## the reaction MoOF4* → MoF4* + O* on Mo(110) precovered with 10.7 O per nm², 1.12 nm² cell
harmonic transition-state theory on rev-vdW-DF2 results
remark: this method missed its lab check on clean surfaces' barriers; the layer has a lower arrangement that the search missed; the layer rearranges into a higher form than its reference, and a lower one may exist; may be too fast, as any rise to the separated fragments isn't counted
log₁₀ of the reaction probability per gas-surface collision at 300 °C, without blocking by the layer: 0.0

## the reaction H2O* → OH* + H* on Ru(10-15) precovered with 2.2 tmm per nm², 1.35 nm² cell, tmm: trimethylenemethane
harmonic transition-state theory on optB88-vdW//rev-vdW-DF2 results
remark: the same calculation in rev-vdW-DF2 missed its lab check on clean surfaces' barriers; the layer has a lower arrangement that the search missed; counts from the reactant's rearranged layer; the search may have missed a lower arrangement of the layer; any barrier to entering the layer is left out
log₁₀ of the reaction probability per gas-surface collision at 300 °C, without blocking by the layer: -2.1